## marcasite osmium dinitride
r2SCAN results
atomic volume: 9.1 Å³ per atom

## Ta$_2$Nb$_3$VC$_6$ (P3m1, trigonal)
LDA results
atomic volume: 10.6 Å³ per atom

## InFeNAs (R3m, rhombohedral)
MACE-MPA-0 (machine-learned potential) results
atomic volume: 16.6 Å³ per atom

## ordered Cd$_{0.5}$Zn$_{0.5}$Te (Pmm2, orthorhombic), +2% biaxial strain in the (001) plane
PBEsol results
atomic volume: 31.4 Å³ per atom